Computed values

## H-passivated Si(100)-2×1 with each dimer atom bonded to one H, reaction Si-H* + BuPO3H2 → Si-O2P(OH)Bu* + H2 (BuPO3H2 = butylphosphonic acid), 1.18 nm² cell
optB88-vdW//r²SCAN+rVV10 results
remark: r2SCAN+rVV10 missed its lab check on barriers
activation barrier relative to the adsorbed state: 0.88 eV
ΔE_TS (vs. separated reactants): 0.04 eV

## TiN(100) (clean surface), reaction [C6H3N3]H* + RuO4 → [C6H3N3]ORuO2(OH)* at a full inhibitor layer of benzotriazole (bound by benzotriazole → C6H4N3* + ½ H2; 5.0 per nm²), less one molecule per cell,, 1.78 nm² cell
optB88-vdW//r²SCAN+rVV10 results
remark: not checked against measurements; the adsorbed precursor is ionized, so this holds only at about one per cell
activation barrier relative to the adsorbed state: 0.95 eV

## amorphous HfF4, ligand transfer F* + BCl3 → Cl* + BFCl2, which hands Cl to a top Hf atom (originally bonded to 6 F), 1.39 nm² cell
r²SCAN+rVV10 results
remark: this method missed its lab check on barriers; a ligand has nearly transferred in the adsorbed state; a lower path may exist; much of the barrier may be the way back from a partly reacted state; one site of one small amorphous model
E_a from the adsorbed state: 0.12 eV

## clean Ru(10-10) surface, reaction SiMe3(NMe2) → SiMe3* + NMe2* (SiMe3(NMe2) = (dimethylamino)trimethylsilane), 0.92 nm² cell
r²SCAN+rVV10 results
remark: this method missed its lab check on barriers; r2SCAN+rVV10's magnetism here may be an artefact
activation barrier relative to the adsorbed state: 1.10 eV
ΔE_TS (vs. separated reactants): -0.77 eV